Simulation summary

| Formula | Space group | Method | Volume per atom [Å³/atom] |
|---|---|---|---|
| Mo$_{4}$W$_{5}$ | I4/mmm | MACE-MPA-0 (machine-learned potential) | 15.9 |